First-principles data

formula, case, theory, remark, longest Ta-C bond length within the adsorbate [Å], longest Ta-Cl bond length within the adsorbate [Å]
Ta(CH₃)₃Cl₂ on Si-terminated TaSi₂(101̄2) with 6.5 preadsorbed CH₃ per nm², surface cell area 1.53 nm², rev-vdW-DF2, the surface itself rearranges, 2.15, 2.34